Simulation summary

When the (001) surface of monoclinic MgInAs (space group P2₁/m) is calculated with r²SCAN, the surface energy σ is 0.41 J m⁻².
We ran r²SCAN on the (010) surface of orthorhombic iron monoboride (space group Cmcm) and found that its surface energy σ is 2.42 J m⁻².
We ran r²SCAN on the (11̄0) surface of triclinic MnGa₃Nb₁₁WO₃₆ (space group P1) and found that its surface energy σ is 0.70 J m⁻².
We ran r²SCAN on the (001) surface of orthorhombic Ba₄Cu₅Ag (space group Amm2) and found that its surface energy σ is 0.24 J m⁻².
We ran r²SCAN+rVV10 on the (100) surface of orthorhombic zinc titanium nitride (space group Pna2₁) and found that its surface energy σ is 1.94 J m⁻².
When the (102) surface of MgSn2S3 (space group Pnma) is calculated with r²SCAN (remark: may be polar), the surface energy σ is 0.23 J m⁻².
We ran r²SCAN+rVV10 on the (321) surface of cubic Zn₄Be₁₂Se₁₅ (space group I4̄3m) and found that its surface energy σ is 0.92 J m⁻².
We ran r²SCAN+rVV10 on the (110) surface of tetragonal CsRbSc₂O₄ (space group P4mm) and found that its surface energy σ is 1.03 J m⁻².
When the (011̄8) surface of rhombohedral ScTi₂Tc₄ (space group R3̄m) is calculated with r²SCAN, the surface energy σ is 2.81 J m⁻².
We ran r²SCAN+rVV10 on the (012) surface of orthorhombic Li₂ZnSe₂ (space group Pmm2) (remark: may be polar) and found that its surface energy σ is 0.53 J m⁻².
We ran r²SCAN on the (101̄7) surface of rhombohedral TlScO₂ (space group R3̄m) (remark: may be polar) and found that its surface energy σ is 0.61 J m⁻².
We ran r²SCAN on the (112̄0) surface of rhombohedral scandium carbodiimide (space group R3̄c) and found that its surface energy σ is 0.67 J m⁻².